Calculated properties

[Boltzmann transport at a constant relaxation time (r2SCAN's bands fitted to HSE06's, with spin-orbit coupling)] tetragonal InTe (I4/mcm): complexity factor with 10²⁰ holes per cm³ at 300 K = 1.2